Simulation summary

Ca2Pd4Ga3Si (space group P-4m2) / r2SCAN meta-GGA / plasma frequency: 4.56 eV / rms Fermi velocity: 5.28 ×10⁵ m/s / resistivity times mean free path: 13.6 ×10⁻¹⁶ Ω m² / lowest plasma frequency: 3.82 eV / highest plasma frequency: 4.89 eV / resistivity times mean free path along best axis: 11.1 ×10⁻¹⁶ Ω m²
TiZn2In (space group P4/mmm) / r2SCAN meta-GGA / plasma frequency: 4.45 eV / rms Fermi velocity: 5.41 ×10⁵ m/s / resistivity times mean free path: 15.3 ×10⁻¹⁶ Ω m² / lowest plasma frequency: 4.40 eV / highest plasma frequency: 4.57 eV / resistivity times mean free path along best axis: 13.8 ×10⁻¹⁶ Ω m²
YZr2Ru (space group Immm) / r2SCAN meta-GGA / plasma frequency: 3.97 eV / rms Fermi velocity: 4.54 ×10⁵ m/s / resistivity times mean free path: 15.1 ×10⁻¹⁶ Ω m² / lowest plasma frequency: 3.81 eV / highest plasma frequency: 4.18 eV / resistivity times mean free path along best axis: 13.8 ×10⁻¹⁶ Ω m²
Y3CoAl3Sn2 (space group P-62m) / r2SCAN meta-GGA / plasma frequency: 2.88 eV / rms Fermi velocity: 4.85 ×10⁵ m/s / resistivity times mean free path: 30.2 ×10⁻¹⁶ Ω m² / lowest plasma frequency: 2.84 eV / highest plasma frequency: 2.90 eV / resistivity times mean free path along best axis: 29.4 ×10⁻¹⁶ Ω m²
Rh7Bi (space group Fm-3m) / r2SCAN meta-GGA / plasma frequency: 5.57 eV / rms Fermi velocity: 4.03 ×10⁵ m/s / resistivity times mean free path: 6.85 ×10⁻¹⁶ Ω m²
Ca2NiIr4P3 (space group P-4m2) / r2SCAN meta-GGA / plasma frequency: 2.16 eV / rms Fermi velocity: 2.33 ×10⁵ m/s / resistivity times mean free path: 27.6 ×10⁻¹⁶ Ω m² / lowest plasma frequency: 1.31 eV / highest plasma frequency: 2.47 eV / resistivity times mean free path along best axis: 21.1 ×10⁻¹⁶ Ω m²
SrAgSn3 (space group I4mm) / r2SCAN meta-GGA / plasma frequency: 4.93 eV / rms Fermi velocity: 10.0 ×10⁵ m/s / resistivity times mean free path: 22.6 ×10⁻¹⁶ Ω m² / lowest plasma frequency: 2.09 eV / highest plasma frequency: 5.85 eV / resistivity times mean free path along best axis: 16.8 ×10⁻¹⁶ Ω m²
La2CoIr (space group Amm2) / r2SCAN meta-GGA / plasma frequency: 2.20 eV / rms Fermi velocity: 2.54 ×10⁵ m/s / resistivity times mean free path: 28.2 ×10⁻¹⁶ Ω m² / lowest plasma frequency: 1.93 eV / highest plasma frequency: 2.33 eV / resistivity times mean free path along best axis: 25.0 ×10⁻¹⁶ Ω m²